Computed values

At the DFT (LDA) level, a (010) slab of monoclinic NiFeB2 [No. 11] (4.5 Å thin film) (remark: doubtful: it includes the strain energy of another functional's geometry) shows a surface energy of 3.58 J m⁻².
According to MACE-MPA-0 (machine-learned potential), a (010) slab of orthorhombic TiTaO4 [No. 65] (13.6 Å thin film) has a surface energy of 0.42 J m⁻².
According to PBEsol+D3(BJ), the (110) surface of CaGeN2 [I-42d] (3.8 Å film) (remark: doubtful: it includes the strain energy of another functional's geometry) has a surface energy of 1.79 J m⁻².
According to vdW-DF-cx, a (010) slab of monoclinic AlSc2N3 [No. 15] (13.9 Å thin film) (remark: doubtful: it includes the strain energy of another functional's geometry) has a surface energy of 3.04 J m⁻².
At the PBE+D3 level, the (11-20) surface of GaAlPSb [R3m] (8.3 Å film) (remark: doubtful: it includes the strain energy of another functional's geometry) shows a surface energy of 0.67 J m⁻².
At the DFT (PBEsol) level, a (100) slab of orthorhombic ordered Ge0.5Si0.5O2 [No. 65] (9.1 Å thin film) shows a surface energy of 1.36 J m⁻².
According to DFT (PBE), a (10-10) slab of cinnabar cadmium telluride [No. 152] (9.1 Å thin film) (remark: doubtful: it includes the strain energy of another functional's geometry) has a surface energy of 0.31 J m⁻².
At the DFT (LDA) level, a (110) slab of tetragonal NiCuFe2 [No. 123] (3.6 Å thin film) (remark: doubtful: it includes the strain energy of another functional's geometry) shows a surface energy of 2.56 J m⁻².
At the DFT (r2SCAN) level, a (10-10) slab of trigonal PdCo [No. 164] (9.1 Å thin film) (remark: doubtful: it includes the strain energy of another functional's geometry) shows a surface energy of 1.58 J m⁻².
At the DFT (r2SCAN) level, the (100) surface of ε-Cu3Sb [Pmmn] (4.3 Å film) shows a surface energy of 0.84 J m⁻².
According to r²SCAN+rVV10, a (010) slab of orthorhombic Pb3S2Se [No. 71] (6.0 Å thin film) has a surface energy of 0.27 J m⁻².
At the revPBE level, a (100) slab of tetragonal Pb4HgPt [No. 97] (15.1 Å thin film) (remark: doubtful: it includes the strain energy of another functional's geometry) shows a surface energy of 0.27 J m⁻².
At the DFT (PBEsol) level, a (100) slab of tetragonal Zr3Si [No. 86] (10.9 Å thin film) shows a surface energy of 2.06 J m⁻².
According to DFT (PBEsol), a (100) slab of orthorhombic HgZnMgTe3 [No. 44] (11.2 Å thin film) has a surface energy of 0.28 J m⁻².
At the optB88-vdW level, a (10-10) slab of trigonal Sn2CuAu [No. 164] (7.3 Å thin film) (remark: doubtful: it includes the strain energy of another functional's geometry) shows a surface energy of 1.02 J m⁻².
According to MACE-MPA-0 (machine-learned potential), a (11-20) slab of trigonal ordered GaAs0.5Sb0.5 [No. 156] (10.6 Å thin film) has a surface energy of 0.40 J m⁻².
According to DFT (LDA), a (0001) slab of hexagonal vanadium disilicide (6.4 Å thin film) (remark: doubtful: it includes the strain energy of another functional's geometry) has a surface energy of 2.52 J m⁻².
Measurements on Al (Fm-3m) find a mean surface energy of 0.98 J/m² (solid-vapor surface). At the DFT (LDA) level, the (111) surface of Al [Fm-3m] (9.3 Å film) shows a surface energy of 1.01 J m⁻².
At the MACE-MPA-0 (machine-learned potential) level, the (110) surface of La2Co3 [Cmce] (8.5 Å film) shows a surface energy of 1.02 J m⁻².
According to DFT (PBEsol), the (010) surface of Sn2Ge3Se2Te3 [Cm] (4.2 Å film) has a surface energy of 0.24 J m⁻².
According to DFT (r2SCAN), a (100) slab of orthorhombic W2Ti [No. 69] (4.7 Å thin film) (remark: doubtful: it includes the strain energy of another functional's geometry) has a surface energy of 3.29 J m⁻².
At the DFT (r2SCAN) level, the (11-20) surface of Hf2Zr2CN3 [R3m] (6.4 Å film) (remark: doubtful: it includes the strain energy of another functional's geometry) shows a surface energy of 3.12 J m⁻².
At the PET-OMat-S (machine-learned potential) level, a (001) slab of orthorhombic Bi2Ca [No. 63] (11.3 Å thin film) shows a surface energy of 0.47 J m⁻².
According to DFT (r2SCAN), a (010) slab of orthorhombic NiPdGe2 [No. 26] (18.0 Å thin film) has a surface energy of 1.56 J m⁻².